DFT results

We ran hybrid DFT (HSE06) on an O vacancy with added F near the interface of SiO2 on Si0.75Ge0.25(110) strained to Si (0.3 Å into the amorphous SiO2 from interface 1) (remark: one site in one model; not checked against measurements) and found that its binding energy of F relative to an interstitial F 5.9 Å into the amorphous SiO₂, E_F at the valence-band maximum of Si₀.₇₅Ge₀.₂₅ (positive = bound) is 1.92 eV, its F binding energy (positive if bound) relative to interstitial F 5.9 Å into amorphous SiO₂, Fermi level at mid-gap of Si₀.₇₅Ge₀.₂₅ is 1.03 eV and its binding energy of F referenced to interstitial F (5.9 Å into the amorphous SiO₂), Fermi energy at the CBM of Si₀.₇₅Ge₀.₂₅, positive = bound is 0.62 eV.